DFT results

- Si(100)-(2×1), with one Cl on each dimer atom, etch step (*O)2(*SiCl)SiCl + Cl(g) → (*O)(*SiCl)SiCl2 + *O• (Cl• breaking the Si-O back bond, from the Si side; O inserted in two of its back bonds), 1.18 nm² cell: HSE06-D3(BJ)//r²SCAN+rVV10 with a ωB97M-V cluster correction (remark: not checked against measurements; without the halogen atom's spin-orbit coupling) adsorption energy of the reactant in the initial state, negative when bound -0.18 eV